formula, case, method, remark, result
amorphous SiO2 with 4.1 OH per nm², "reaction O-H* + Mo(C6H6)2 → O-Mo(C6H6)(C6H6·H)* at a full inhibitor layer of bis(dimethylamino)dimethylsilane (bound by SiMe2(NMe2)2 + H* → SiC4H12N* + C2H7N; 2.1 per nm²), less one molecule per cell,, 1.45 nm² cell, gas at 10 Pa", transition-state theory on HSE06-D3(BJ)//r²SCAN+rVV10, not checked against measurements; a spectator ligand has slipped on or left its metal; a structure isn't fully relaxed; one patch of a glass that a learned potential made; the reference layer relaxed to a lower form; the slab has a lower form; with estimated vibrations, "log10 of the forward turnover frequency in s⁻¹ at 250 °C, neglecting the reverse reaction -13.4"
"Mo(110), with half a layer of O in threefold hollows (2×1)", "reaction Mo(CO)6 → Mo(CO)5* + CO*, 1.12 nm² cell, gas at 10 Pa", transition-state theory on r²SCAN+rVV10, this method missed its lab check on sticking probabilities; no saddle was found, "log10 of the forward turnover frequency in s⁻¹ at 250 °C, neglecting the reverse reaction 4.2"
bare TiN(100), "reaction MoCl5 → MoCl4* + Cl* at a full inhibitor layer of thiophene (bound by thiophene → C4H3S* + ½ H2; 3.9 per nm²), 1.78 nm² cell, gas at 10 Pa", transition-state theory on rev-vdW-DF2//r²SCAN+rVV10, not checked against measurements; no saddle was found; the products lie above the transition state; with estimated vibrations, "log10 of the forward turnover frequency in s⁻¹ at 400 °C, neglecting the reverse reaction 4.1"